Computed values

Q: What does r²SCAN+D3(BJ)-ATM give for LaAgZnGa2 (I-4m2)?
A: The volume per atom is 20.1 Å3/atom.

Q: What does PET-OMAD-S (machine-learned potential) give for Al5As4Sb (Imm2) (remark: without LO-TO splitting)?
A: The highest optical phonon frequency at Γ is 357 1/cm.

Q: What does OFR2 give for tetragonal CaSrBa2 (#99)?
A: The calculated energy gap is 0.00 eV.

Task: estimate the r²SCAN result for rhombohedral GeBi2STe3 (#160).
Answer: calculated lowest direct band-gap energy E_dir 0.388 eV

Q: What does r²SCAN0+SOC give for rhombohedral CdPb4STe4 (#166)?
A: The calculated lowest direct band-gap energy E_dir is 0.983 eV.

Task: estimate the GGA-PBEsol result for trigonal VNb2Ta2N5 (#156).
Answer: volume per atom 10.2 Å3/atom

Task: estimate the AM05 result for hexagonal MoP (#187) (+2.25% [11-20]/[1-100] shear strain).
Answer: DOS near EF (about ±0.2 eV) 0.383 states/eV per atom, average band velocity magnitude at EF 6.311 10⁵ m/s, free-carrier plasma energy averaged over all directions 5.583 eV, direction-averaged ρλ 11.01 10⁻¹⁶ Ω m², E(ε) − E(0) 2.594 meV/atom and shearing stress 2.621 GPa

Q: What does GGA-PBEsol give for monoclinic Si4GeSn3 (#3) (+2.4% axial strain in the [001] direction)?
A: The volume per atom is 25.5 Å3/atom.

Q: What does r²SCAN+rVV10 give for trigonal SnPb2STe2 (#156) ((0001) in-plane biaxial strain of -1.6%)?
A: The volume per atom is 30.1 Å3/atom.

Task: estimate the PET-MAD-S 1.6 (machine-learned potential) result for monoclinic Al2RbCsS4 (#5).
Answer: volume per atom 30.0 Å3/atom

Q: What does GW (G₀W₀@HSE06) give for CuAlSeTe (I212121)?
A: The calculated energy gap is 2.00 eV.

Task: estimate the GW (G₀W₀@PBEsol) result for hexagonal Zn3STe2 (#186).
Answer: calculated lowest direct band-gap energy E_dir 1.185 eV

Q: What does r²SCAN give for AuPbBi (P3m1) (on the lattice of AuSnBi)?
A: The calculated energy gap is 0.00 eV.

Task: estimate the r²SCAN result for tetragonal Zn2Ni2La4BC (#139).
Answer: volume per atom 21.8 Å3/atom

Q: What does GGA-PBEsol give for Sc2InAlN4 (R-3m)?
A: The static dielectric constant is 36.5.

Q: What does PET-MAD-S 1.6 (machine-learned potential) give for TiTaAlN (P-6m2)?
A: The volume per atom is 13.5 Å3/atom.

Task: estimate the LAK result for ScIrCoGa (F-43m).
Answer: volume per atom 14.7 Å3/atom

Task: estimate the r²SCAN+rVV10 result for orthorhombic Al3PAsSb (#21) (remark: doubtful: it includes the strain energy of another functional's geometry).
Answer: ΔEf -0.47 eV/atom

Q: What does r²SCAN give for monoclinic Sn2Te5 (#12)?
A: The volume per atom is 36.8 Å3/atom.

Task: estimate the rVV10 result for trigonal Nb2W2SSe7 (#156).
Answer: bulk modulus K 50 GPa

Task: estimate the r²SCAN result for Ca4ZnSe5 (R-3m).
Answer: reciprocal of the direction-averaged inverse hole effective mass 0.474 m_0

Task: estimate the r²SCAN result for tetragonal Bi5In2Ga3 (#119) ((100) in-plane biaxial strain of +2.4%) (remark: without LO-TO splitting).
Answer: highest optical phonon frequency at Γ 178 1/cm

Q: What does v2-sregTM give for tetragonal AlMn3V2 (#123) (remark: doubtful)?
A: The DOS near EF (about ±0.2 eV) is 0.587 states/eV per atom, the spin polarisation of the electronic states near the Fermi level is 6.52 % and the highest spin moment of any atom is 2.422 μ_B.

Q: What does HSE06+BSE give for tetragonal CaRb2Cl2I2 (#139) ((001) in-plane biaxial strain of -1%)?
A: The RI at 589 nm (incl. excitons) is 1.929.